DFT results

GaN (wurtzite), Mg content 8.33% and Si content 8.33% of cation sites, (0001) film, +2% biaxial strain, one Ga₄₀Mg₄Si₄N₄₈ SQS by r2SCAN (remark: not checked against measurements) → unit-cell parameter a 3.240 Å, lattice constant c 5.117 Å
rutile-phase TiO₂ containing 2 In and 1 Mo in place of Ti atoms per 16 formula units, lowest-energy arrangement identified, zero stress, space group P1, ideal rutile cell setting with a ≤ b by r2SCAN+rVV10 (remark: not checked against measurements; the rutile cell can't hold a distortion that may lower it) → cell parameter a 4.630 Å, lattice parameter b 4.643 Å, lattice parameter c 3.001 Å, volume per formula unit 32.26 Å^3, max(abs(α − 90°), abs(β − 90°), abs(γ − 90°)) 0.9 degrees
(100) TiO₂/HfO₂ SL (anatase), 2 and 2 cation planes in turn, stress-free, space group Pmna, the ideal anatase cell's axes by LDA (remark: not checked against measurements; functionals give different space groups) → cell parameter a 3.825 Å, lattice parameter b 3.886 Å, lattice parameter c 10.032 Å, volume per formula unit 37.28 Å^3
layered hexagonal ZnO, held flat, with Ti substituted on 4.17% of cation sites and 4.17% of cation sites left vacant for charge compensation, stress-free, Zn₄₄Ti₂O₄₈ SQS supercell, one configuration by r2SCAN (remark: not checked against measurements) → unit-cell parameter a 3.418 Å, lattice constant c 4.468 Å
Pca2₁ Hf₀.₅Zr₀.₅O₂ with Ba on 6.25% and Nb on 12.5% of the cation sites, stress-free, Hf₁₃Zr₁₃Nb₄Ba₂O₆₄ SQS supercell, one configuration by PBEsol (remark: not checked against measurements) → unit-cell parameter a 5.280 Å, lattice constant b 5.074 Å, lattice constant c 5.081 Å
cation-deficient rocksalt Zn₀.₆₇Mg₀.₃₃O with 2.08% Si and 2.08% compensating vacancies on the cation sublattice, stress-free, Zn₃₀Mg₁₆SiO₄₈ SQS supercell, one configuration by r2SCAN (remark: not checked against measurements) → unit-cell parameter a 4.238 Å
zincblende Al₀.₆₇Sc₀.₃₃N with 2.08% of the cations replaced by Si and 2.08% of the anions by C, stress-free, Al₃₁Sc₁₆SiCN₄₇ SQS supercell, one configuration by r2SCAN+rVV10 (remark: not checked against measurements) → unit-cell parameter a 4.530 Å
(Ga, La) co-doped layered hexagonal AlN with 16.7% Ga and 16.7% La on the cation sites, layers held flat, stress-free, Al₃₂Ga₈La₈N₄₈ SQS supercell, one configuration by LDA (remark: not checked against measurements) → unit-cell parameter a 3.443 Å, lattice constant c 4.439 Å
perovskite BaZrO₃:Bi,Na (1 Bi_Ba + 1 Na_Ba per 8 f.u.), configuration: lowest-energy found, stress: none, space group: Pm, axes: pseudocubic (a ≤ b ≤ c) by PBEsol (remark: not checked against measurements) → cell parameter a 4.147 Å, lattice parameter b 4.178 Å, lattice parameter c 4.180 Å, volume per formula unit 72.42 Å^3, avg. ∠M–X–M (X = anion linking MX₆ octahedra) 168.9 degrees, max(abs(α − 90°), abs(β − 90°), abs(γ − 90°)) 0.3 degrees
rock-salt CaO with 1 Be for Ca in 16 formula units, stress-free, space group R3m, pseudocubic axes a ≤ b ≤ c by r2SCAN+rVV10 (remark: not checked against measurements) → cell parameter a 4.760 Å, lattice parameter b 4.760 Å, lattice parameter c 4.760 Å, volume per formula unit 26.96 Å^3, max(abs(α − 90°), abs(β − 90°), abs(γ − 90°)) 0.6 degrees
planar-constrained hexagonal h-GaN with 16.7% of the cations replaced by In, on a wurtzite-phase (0001) template at 0% epitaxial strain, single quasirandom Ga₄₀In₈N₄₈ supercell by r2SCAN (remark: not checked against measurements) → unit-cell parameter a 3.244 Å, lattice constant c 5.253 Å
wurtzite-type ZnS with calcium substituted on 25% of the cation sites, stress-free, Zn₃₆Ca₁₂S₄₈ SQS supercell, one configuration by PBEsol (remark: not checked against measurements) → unit-cell parameter a 3.948 Å, lattice constant c 6.264 Å